Task: estimate the r2SCAN result for Ga₂Ti₆Ge in P-62m.
Answer: net moment 0.0 μB per atom

Q: What does r2SCAN give for Ba4GeSiO4 in Pmn21?
A: The net moment is 0.0 μB per atom.

Task: estimate the r2SCAN result for Ru8B7P in P-6m2.
Answer: net moment 0.0 μB per atom

Task: estimate the r2SCAN+U result for FeNiLiO₃ in Imm2.
Answer: net moment 0.0 μB per atom

Task: estimate the r2SCAN+rVV10 result for CsNiSe₂H in P2₁/m.
Answer: net moment 0.0 μB per atom

Task: estimate the r2SCAN+U result for Mn₃B₂F₁₂ in C2.
Answer: net moment 0.0 μB per atom

Q: What does r2SCAN+U give for VMn₂O₄ in I4₁/amd?
A: The net moment is 0.0 μB per atom.

Q: What does r2SCAN give for AlScF₆ in Fm-3m?
A: The net moment is 0.0 μB per atom.

Q: What does r2SCAN+U give for AlCo₂O₄ in Imma?
A: The net moment is 0.0 μB per atom.

Q: What does r2SCAN+U give for Mn₂CaF₆ in I4/mmm?
A: The net moment is 0.0 μB per atom.

Task: estimate the r2SCAN result for MgReH9 in R3.
Answer: net moment 0.0 μB per atom

Q: What does r2SCAN give for Ru₂TaGd in Fm-3m?
A: The net moment is 1.7 μB per atom.

Q: What does r2SCAN+rVV10 give for TlSbS₂ in P-1?
A: The net moment is 0.0 μB per atom.

Task: estimate the r2SCAN+rVV10 result for YLu₃O₆ in C2/m.
Answer: net moment 0.0 μB per atom

Task: estimate the r2SCAN+D3 result for MgOHCl in P2₁/m.
Answer: net moment 0.0 μB per atom

Task: estimate the r2SCAN+U result for WNiO₄ in P-42₁m.
Answer: net moment 0.0 μB per atom